Computed values

When the aqueous cleavage of the Si-O bond of Si(CH3)2-O in the ring Si(CH3)2O(SiH2O)2 (a cluster model of a low-k organosilicate) by OH⁻ (3 further explicit waters, etchant at 1 mol/L, associative path) is calculated with ωB97M-V/C-PCM//B3LYP-D4 (remark: this method missed its lab check; the change with temperature is unreliable), the common logarithm of the transition-state theory (TST) rate per bond per second in 1 molar etchant at 80 °C is 2.6.
We ran r2SCAN-D4/SMD//B3LYP-D4 on the aqueous oxidation of the Si-As bond of SiH2(OH)-AsH2 (a cluster model of arsenic-doped silicon) by peracetic acid (3 further explicit waters, etchant at 1 mol/L, multistep oxidation) (remark: this method missed its lab check; the change with temperature is unreliable; B3LYP-D4 and ωB97M-V disagree, so the saddle may be misplaced) and found that its common logarithm of the transition-state theory (TST) rate per bond per second in 1 molar etchant at 80 °C is 4.6.
We ran PBE0-D3(BJ)/SMD//B3LYP-D4 on the aqueous cleavage of the Si-N bond of Si(NH2)3-NHSi(NH2)3 (a cluster model of silicon nitride) by HF with H3O⁺ (3 further explicit waters, etchant at 1 mol/L, its parts already together, associative path) (remark: this method missed its lab check; the change with temperature is unreliable; probably overstates the barrier, as another protonated group would leave first; ωB97M-V's Si-N barriers are far below those from measured etch rates) and found that its log10(k_Eyring/s⁻¹) per bond at 80 °C with 1 mol/L pre-associated etchant is 4.6.
We ran LC-ωPBE-D3(BJ)/SMD//B3LYP-D4 on the aqueous cleavage of the Si-N bond of Si(OH)2-NH in the ring Si(OH)2NH(SiH2NH)2 (a cluster model of silicon nitride) by acid hydrolysis with H3O⁺ (3 further explicit waters, etchant at 1 mol/L, associative path) (remark: this method missed its lab check; the change with temperature is unreliable; ωB97M-V's Si-N barriers are far below those from measured etch rates) and found that its common logarithm of the transition-state theory (TST) rate per bond per second in 1 molar etchant at 80 °C is 4.3 and its common logarithm of the transition-state theory (TST) rate per bond per second in 1 molar etchant at 160 °C is 3.7.
We ran r2SCAN-D4/SMD//B3LYP-D4 on the hydrolytic cleavage of the Si-Si bond of SiH2(OH)-SiH2SiH3 in liquid water (cluster model for Si) (3 further explicit waters, in pure water, direct path with no adduct) (remark: this method missed its lab check; the change with temperature is unreliable) and found that its log10 of the per-bond transition state theory rate in s⁻¹ at 80 °C in pure H2O is -1.6 and its log10 of the per-bond transition state theory rate in s⁻¹ at 160 °C in pure H2O is -0.4.
We ran ωB97M-V/C-PCM//B3LYP-D4 on the Si-C bond-breaking step in wet etching of low-k SiCOH (modeled by the Si(OH)F2-CH3 cluster) by aqueous OH⁻ (3 further explicit waters, etchant at 1 mol/L, associative path) (remark: this method missed its lab check; the change with temperature is unreliable) and found that its common logarithm of the transition-state theory (TST) rate per bond per second in 1 molar etchant at 80 °C is -9.1.
We ran ωB97M-V/C-PCM//B3LYP-D4 on the Si–Si bond-breaking reaction in H2O solution between the F⁻ anion and an edge SiH(OH)-Si unit of the H-saturated Si10 cage representing a silicon (100) facet (3 further explicit waters, etchant at 1 mol/L, associative path) (remark: this method missed its lab check; the change with temperature is unreliable) and found that its common logarithm of the transition-state theory (TST) rate per bond per second in 1 molar etchant at 80 °C is 4.6.
When the hydrolysis of the Si–C bond in Si(OH)F2-CH2SiH3 (a cluster model of SiC or SiCO) by water in aqueous solution (3 further explicit waters, in pure water, associative path) is calculated with ωB97M-V/C-PCM//B3LYP-D4 (remark: this method missed its lab check; the change with temperature is unreliable), the log10 of the per-bond transition state theory rate in s⁻¹ at 80 °C in pure H2O is -13.4 and the log10 of the per-bond transition state theory rate in s⁻¹ at 160 °C in pure H2O is -10.1.
We ran PBE0-D3(BJ)/SMD//B3LYP-D4 on Si–O bond cleavage in Si(OH)3-OSiH3 (SiO2 cluster model) by HF2⁻ and NH4⁺ in aqueous solution (3 further explicit waters, etchant at 1 mol/L, its parts already together, associative path) (remark: this method missed its lab check; the change with temperature is unreliable) and found that its log10(k_Eyring/s⁻¹) per bond at 80 °C with 1 mol/L pre-associated etchant is 3.5.
When the aqueous cleavage of the Si-C bond of Si(OSiH3)3-CH3 (a cluster model of a low-k organosilicate) by water (helped by ethylenediamine) (3 further explicit waters, etchant at 1 mol/L, associative path) is calculated with PBE0-D3(BJ)/SMD//B3LYP-D4 (remark: this method missed its lab check; the change with temperature is unreliable), the common logarithm of the transition-state theory (TST) rate per bond per second in 1 molar etchant at 80 °C is -11.5.
We ran ωB97M-V/C-PCM//B3LYP-D4 on the hydrolysis of the Ge-Ge bond in GeH2F-GeH3 (a cluster model of germanium) in aqueous solution (3 further explicit waters, in pure water, associative path) (remark: this method missed its lab check; the change with temperature is unreliable; ωB97M-V's barriers for Ge and SiGe are far above those from measured etch rates) and found that its log10 of the per-bond transition state theory rate in s⁻¹ at 80 °C in pure H2O is -12.6 and its log10 of the per-bond transition state theory rate in s⁻¹ at 160 °C in pure H2O is -9.4.
We ran PBE0-D3(BJ)/SMD//B3LYP-D4 on the aqueous cleavage of the Si-H bond of SiH(SiH3)2-H (a cluster model of silicon) by water (helped by NH3) (3 further explicit waters, etchant at 1 mol/L, associative path) (remark: this method missed its lab check; the change with temperature is unreliable) and found that its common logarithm of the transition-state theory (TST) rate per bond per second in 1 molar etchant at 80 °C is -1.0.
When the aqueous cleavage of the Hf-O bond of Hf(OH)3-OSi(OH)3 (a cluster model of a silicate of Hf) by H3PO4 (3 further explicit waters, etchant at 1 mol/L, a path on which the metal first binds the new group) is calculated with LC-ωPBE-D3(BJ)/SMD//B3LYP-D4 (remark: this method missed its lab check; the change with temperature is unreliable; the metal has fewer neighbors than in many solids, so may react far more easily than its film; the metal may hold too few waters; ωB97M-V's barriers on metals are below measured ones; forms with a further bridge, which can be much lower, were left out), the common logarithm of the transition-state theory (TST) rate per bond per second in 1 molar etchant at 80 °C is 3.8 and the common logarithm of the transition-state theory (TST) rate per bond per second in 1 molar etchant at 160 °C is 5.4.
When Si–N bond rupture upon HCl attack on the silicon nitride model compound SiF3-N(SiH3)2 in aqueous media (3 further explicit waters, etchant at 1 mol/L, its parts already together, associative path) is calculated with DLPNO-CCSD(T)/CBS//B3LYP-D4 plus ωB97M-V/SMD solvation (remark: this method missed its lab check; the change with temperature is unreliable; ωB97M-V's Si-N barriers are far below those from measured etch rates), the log10(k_Eyring/s⁻¹) per bond at 80 °C with 1 mol/L pre-associated etchant is 2.0.
When the aqueous cleavage of the Si-O bond of Si(CH2Cl)(OH)2-OSiH3 (a cluster model of a low-k film or a silane's monolayer) by water (3 further explicit waters, in pure water, associative path) is calculated with LC-ωPBE-D3(BJ)/SMD//B3LYP-D4 (remark: this method missed its lab check; the change with temperature is unreliable), the log10 of the per-bond transition state theory rate in s⁻¹ at 80 °C in pure H2O is -2.5 and the log10 of the per-bond transition state theory rate in s⁻¹ at 160 °C in pure H2O is -1.5.
We ran LC-ωPBE-D3(BJ)/SMD//B3LYP-D4 on the aqueous cleavage of the B-O bond of B(OH)2-OSi(OH)3 (a cluster model of borosilicate glass) by NH3 (3 further explicit waters, etchant at 1 mol/L, associative path) (remark: this method missed its lab check; the change with temperature is unreliable) and found that its common logarithm of the transition-state theory (TST) rate per bond per second in 1 molar etchant at 80 °C is -3.1.
We ran ωB97M-V/C-PCM//B3LYP-D4 on the rupture of the Si–F bond of the post-halogen-etch silicon model cluster Si(SiH3)3–F by NH3(aq) (3 further explicit waters, etchant at 1 mol/L, associative path) (remark: this method missed its lab check; the change with temperature is unreliable) and found that its common logarithm of the transition-state theory (TST) rate per bond per second in 1 molar etchant at 80 °C is -0.7.
When the aqueous cleavage of the Si-N bond of SiH2(NH2)-NHSiH3 (a cluster model of hydrogen-rich nitride or polysilazane) by water (helped by H3PO4) (3 further explicit waters, etchant at 1 mol/L, associative path) is calculated with PBE0-D3(BJ)/SMD//B3LYP-D4 (remark: this method missed its lab check; the change with temperature is unreliable; probably overstates the barrier, as another protonated group would leave first; ωB97M-V's Si-N barriers are far below those from measured etch rates), the common logarithm of the transition-state theory (TST) rate per bond per second in 1 molar etchant at 80 °C is 7.6 and the common logarithm of the transition-state theory (TST) rate per bond per second in 1 molar etchant at 160 °C is 8.4.
We ran DLPNO-CCSD(T)/CBS//B3LYP-D4 plus ωB97M-V/SMD solvation on the aqueous cleavage of the Si-B bond of SiH2(OH)-BH3⁻ (a cluster model of boron-doped silicon) by water (3 further explicit waters, in pure water, direct path with no adduct) (remark: this method missed its lab check; the change with temperature is unreliable) and found that its log10 of the per-bond transition state theory rate in s⁻¹ at 80 °C in pure H2O is -10.3 and its log10 of the per-bond transition state theory rate in s⁻¹ at 160 °C in pure H2O is -7.5.
We ran LC-ωPBE-D3(BJ)/SMD//B3LYP-D4 on the aqueous cleavage of the Si-Si bond of Si(AsH2)(SiH3)(OH)-SiH3 (a cluster model of silicon with arsenic) by F⁻ (3 further explicit waters, etchant at 1 mol/L, associative path) (remark: this method missed its lab check; the change with temperature is unreliable) and found that its common logarithm of the transition-state theory (TST) rate per bond per second in 1 molar etchant at 80 °C is -2.2.
When aqueous Si-Br scission on post-halogen-etch Si (SiH2(SiH3)-Br cluster) with F⁻ as the attacking species (3 further explicit waters, etchant at 1 mol/L, associative path) is calculated with PBE0-D3(BJ)/SMD//B3LYP-D4 (remark: this method missed its lab check; the change with temperature is unreliable; rough, as its top isn't a saddle), the common logarithm of the transition-state theory (TST) rate per bond per second in 1 molar etchant at 80 °C is 6.4.
When HBr attack on a Ga(OH)2(H2O)-AsH2 cluster representing GaAs with Ga–As bond rupture in aqueous medium (3 further explicit waters, etchant at 1 mol/L, its parts already together, a path on which the metal first binds the new group) is calculated with PBE0-D3(BJ)/SMD//B3LYP-D4 (remark: this method missed its lab check; the change with temperature is unreliable; the metal has fewer neighbors than in many solids, so may react far more easily than its film; the metal may hold too few waters; ωB97M-V's barriers on metals are below measured ones), the log10(k_Eyring/s⁻¹) per bond at 80 °C with 1 mol/L pre-associated etchant is 2.5.
When the aqueous cleavage of the Si-Si bond of SiH2(OH)-SiH2PH2 (a cluster model of phosphorus-doped silicon) by water (3 further explicit waters, in pure water, direct path with no adduct) is calculated with ωB97M-V/C-PCM//B3LYP-D4 (remark: this method missed its lab check; the change with temperature is unreliable), the log10 of the per-bond transition state theory rate in s⁻¹ at 80 °C in pure H2O is -5.0 and the log10 of the per-bond transition state theory rate in s⁻¹ at 160 °C in pure H2O is -3.2.
We ran LC-ωPBE-D3(BJ)/SMD//B3LYP-D4 on the HF-promoted aqueous hydrolysis of Si(OH)3-Cl at the Si-Cl bond (3 further explicit waters, etchant at 1 mol/L, direct path with no adduct) (remark: this method missed its lab check; the change with temperature is unreliable) and found that its common logarithm of the transition-state theory (TST) rate per bond per second in 1 molar etchant at 80 °C is 3.0.
We ran r2SCAN-D4/SMD//B3LYP-D4 on H3PO4 attack on a Ge(OH)2F-OGe(OH)3 cluster representing GeO2 with Ge–O bond rupture in aqueous medium (3 further explicit waters, etchant at 1 mol/L, associative path) (remark: this method missed its lab check; the change with temperature is unreliable) and found that its common logarithm of the transition-state theory (TST) rate per bond per second in 1 molar etchant at 80 °C is 6.2 and its common logarithm of the transition-state theory (TST) rate per bond per second in 1 molar etchant at 160 °C is 6.3.
We ran ωB97M-V/C-PCM//B3LYP-D4 on the aqueous cleavage of the Ge-H bond of Ge(SiH3)2(OH)-H (a cluster model of SiGe) by OH⁻ (3 further explicit waters, etchant at 1 mol/L, associative path) (remark: this method missed its lab check; the change with temperature is unreliable; rough, as its top isn't a saddle; ωB97M-V's barriers for Ge and SiGe are far above those from measured etch rates) and found that its common logarithm of the transition-state theory (TST) rate per bond per second in 1 molar etchant at 80 °C is -2.1.
When Si–F bond cleavage in SiF3-F by H3PO4 in aqueous solution (3 further explicit waters, etchant at 1 mol/L, associative path) is calculated with r2SCAN-D4/SMD//B3LYP-D4 (remark: this method missed its lab check; the change with temperature is unreliable), the common logarithm of the transition-state theory (TST) rate per bond per second in 1 molar etchant at 80 °C is 4.7 and the common logarithm of the transition-state theory (TST) rate per bond per second in 1 molar etchant at 160 °C is 5.7.
We ran LC-ωPBE-D3(BJ)/SMD//B3LYP-D4 on the aqueous cleavage of the Si-O bond of Si(C(CH3)3)(OH)2-OSiH3 (a cluster model of a low-k film or a silane's monolayer) by F⁻ (3 further explicit waters, etchant at 1 mol/L, associative path) (remark: this method missed its lab check; the change with temperature is unreliable) and found that its common logarithm of the transition-state theory (TST) rate per bond per second in 1 molar etchant at 80 °C is -3.3.
When the aqueous cleavage of the Si-O bond of Si(OH)F2-OSiH3 (a cluster model of SiO2) by H2SO4 (3 further explicit waters, etchant at 1 mol/L, its parts already together, associative path) is calculated with ωB97M-V/C-PCM//B3LYP-D4 (remark: this method missed its lab check; the change with temperature is unreliable), the log10(k_Eyring/s⁻¹) per bond at 80 °C with 1 mol/L pre-associated etchant is 0.9 and the log10(k_Eyring/s⁻¹) per bond at 160 °C with 1 mol/L pre-associated etchant is 1.2.
We ran ωB97M-V/C-PCM//B3LYP-D4 on the hydrolytic cleavage of the Si-Si bond of SiH2(SiH3)-SiH3 in liquid water (cluster model for Si) (3 further explicit waters, in pure water, direct path with no adduct) (remark: this method missed its lab check; the change with temperature is unreliable) and found that its log10 of the per-bond transition state theory rate in s⁻¹ at 80 °C in pure H2O is -9.4 and its log10 of the per-bond transition state theory rate in s⁻¹ at 160 °C in pure H2O is -6.7.
We ran LC-ωPBE-D3(BJ)/SMD//B3LYP-D4 on H2O2-mediated oxidation of the Si–Si bond of SiH2(OH)-Si(SiH3)(GeH3)2 (a molecular model of SiGe) in water (3 further explicit waters, etchant at 1 mol/L, multistep oxidation) (remark: this method missed its lab check; the change with temperature is unreliable) and found that its common logarithm of the transition-state theory (TST) rate per bond per second in 1 molar etchant at 80 °C is -5.0.
When Si-N bond breaking by acid hydrolysis (H3O⁺, aqueous) in the Si(CH3)(NH2)2-NHSiH3 cluster model of SiCN (3 further explicit waters, etchant at 1 mol/L, associative path) is calculated with PBE0-D3(BJ)/SMD//B3LYP-D4 (remark: this method missed its lab check; the change with temperature is unreliable; probably overstates the barrier, as another protonated group would leave first; ωB97M-V's Si-N barriers are far below those from measured etch rates), the common logarithm of the transition-state theory (TST) rate per bond per second in 1 molar etchant at 80 °C is 3.3 and the common logarithm of the transition-state theory (TST) rate per bond per second in 1 molar etchant at 160 °C is 4.9.